| Formula | Symmetry | System | Theory | Remark | Result |
|---|---|---|---|---|---|
| Hf$_{3}$PdNi$_{2}$Al$_{3}$ | P$\bar{6}$2m, No. 189 | Co incorporated on the Ni sublattice, doped with 25% cobalt | HSE06 | - | DOS near E$_{F}$ (about ±0.4 eV) 0.304 states/eV per atom |
| AgIn | P6/mmm, No. 191 | neutral antisite Ag on the In sublattice (site 1 of 2), supercell of 36 atoms | TM | - | DOS near E$_{F}$ (about ±0.4 eV) 0.361 states/eV per atom |
| MnSeF | P3m1, No. 156 | - | rev-vdW-DF2 | - | DOS near E$_{F}$ (about ±0.4 eV) 0.407 states/eV per atom; spin polarization P close to the Fermi level 69.51 %; maximum site-projected spin moment 3.892 Bohr magnetons |
| LaIr4Ge6 | I-42m | - | HSE06 | - | DOS near E$_{F}$ (about ±0.4 eV) 0.220 states/eV per atom |
| Nb$_{13}$Rh$_{3}$ | Amm2, No. 38 | neutral antisite Rh on the Nb sublattice (site 1 of 7), supercell of 32 atoms | GGA-PBEsol | - | DOS near E$_{F}$ (about ±0.4 eV) 0.826 states/eV per atom |
| Ba$_{2}$CuSn$_{3}$ | Fmmm, No. 69 | neutral Ba vacancy defect (next to 4 Cu and 8 Sn), supercell of 24 atoms | GGA-PBEsol | - | DOS near E$_{F}$ (about ±0.4 eV) 0.479 states/eV per atom |
| Pb$_{2}$Sn$_{3}$HgTe$_{6}$ | P$\bar{1}$, No. 2 | neutral Sn vacancy defect (site 1 of 2), supercell of 36 atoms | r2SCAN+rVV10 | - | DOS near E$_{F}$ (about ±0.4 eV) 0.338 states/eV per atom |
| Cr3Si-type V$_{3}$Ge | - | Cr incorporated on the vanadium sublattice, on 1 of 24 sublattice sites | HSE06 | - | DOS near E$_{F}$ (about ±0.4 eV) 0.836 states/eV per atom |
| Sc$_{2}$NiAg | P4/mmm, No. 123 | - | r2SCAN+rVV10 | - | DOS near E$_{F}$ (about ±0.4 eV) 0.709 states/eV per atom |
| delta′-Ti2N | I41/amd | - | WC | - | DOS near E$_{F}$ (about ±0.4 eV) 0.486 states/eV per atom |
| BaPd$_{2}$Al$_{3}$ | P6/mmm, No. 191 | Cu incorporated on the Pd sublattice, on 1 of 12 sublattice sites | HISS | - | DOS near E$_{F}$ (about ±0.4 eV) 0.495 states/eV per atom |
| MgHfNi$_{2}$ | P4/mmm, No. 123 | - | r²SCAN | - | DOS near E$_{F}$ (about ±0.4 eV) 0.675 states/eV per atom |
| Ti$_{6}$NbMoC$_{4}$ | R3m, No. 160 | - | HLE17 | - | DOS near E$_{F}$ (about ±0.4 eV) 0.826 states/eV per atom |
| TaReS4 | P-1 | Cl substituting for S (site 3 of 4), 1 in 24 | r²SCAN | - | DOS near E$_{F}$ (about ±0.4 eV) 0.237 states/eV per atom |
| ordered LaRh$_{2}$Ge$_{1.5}$Si$_{0.5}$ | P$\bar{4}$m2, No. 115 | neutral antisite Ge on the Si sublattice, supercell of 40 atoms | r²SCAN | - | DOS near E$_{F}$ (about ±0.4 eV) 0.569 states/eV per atom |
| BaCaZnIn | F-43m | Na substituting for Ca, 1 in 8 | GGA-PBEsol | doubtful | DOS near E$_{F}$ (about ±0.4 eV) 0.737 states/eV per atom |
| Co5NiAgCu | P2 | neutral Ag vacancy, 32-atom cell | r2SCAN+rVV10 | - | DOS near E$_{F}$ (about ±0.4 eV) 0.835 states/eV per atom; spin polarization P close to the Fermi level -68.14 %; net spin magnetic moment per cell 41.34 Bohr magnetons; maximum site-projected spin moment 2.104 Bohr magnetons |
| La6CoTe2 | P31m | Sr substituting for La (13-fold site), 1 in 18 | r2SCAN+SOC | - | DOS near E$_{F}$ (about ±0.4 eV) 1.018 states/eV per atom |
| orthorhombic SrCuO$_{2}$ | - | Lu incorporated on the Sr sublattice, on 1 of 8 sublattice sites | r2SCAN+SOC | - | DOS near E$_{F}$ (about ±0.4 eV) 0.214 states/eV per atom |
| hexagonal TaB$_{2}$ | - | Ag incorporated on the Ta sublattice, on 1 of 24 sublattice sites | HSE06 | - | DOS near E$_{F}$ (about ±0.4 eV) 0.260 states/eV per atom |
| Zr$_{5}$Al | P$\bar{6}$2m, No. 189 | - | rMS-RPBEl | - | DOS near E$_{F}$ (about ±0.4 eV) 0.935 states/eV per atom |
| LuPdSi | Fdd2, No. 43 | - | GGA-PBEsol | doubtful: it relaxed to a cell whose proportions differ from the given one's by over 8% | DOS near E$_{F}$ (about ±0.4 eV) 0.583 states/eV per atom |
| FeW$_{7}$B$_{4}$ | Amm2, No. 38 | widely separated impurity pair | optB86b-vdW | - | DOS near E$_{F}$ (about ±0.4 eV) 0.593 states/eV per atom; spin polarization P close to the Fermi level -9.86 %; net spin magnetic moment per cell 2.718 Bohr magnetons; maximum site-projected spin moment 1.292 Bohr magnetons |
| Pd$_{3}$Ge$_{4}$ | R$\bar{3}$m, No. 166 | Cd incorporated on the Pd sublattice (next to 7 Ge and 1 Pd), on 1 of 12 sublattice sites | r2SCAN+rVV10 | - | DOS near E$_{F}$ (about ±0.4 eV) 0.373 states/eV per atom |